First-principles data

With r2SCAN meta-GGA, we obtain for a Ta-for-Mo substitution in W3Mo (C2/m) (1 in 8) a lattice constant a of 10.50 Å, a lattice constant b of 8.961 Å, a lattice constant c of 2.747 Å, a mean distance from the doped site to its 8 nearest neighbours of 2.762 Å and a change in volume per atom of 0.388 %. Calculations on SrBiBS4 (C2/m) with r2SCAN meta-GGA yield a lattice constant a of 14.46 Å, a lattice constant b of 6.200 Å, a lattice constant c of 7.598 Å, a density of 4.345 g/cm³, a mean distance to the nearest neighbour of 2.190 Å and a β of the conventional cell of 102.2 °.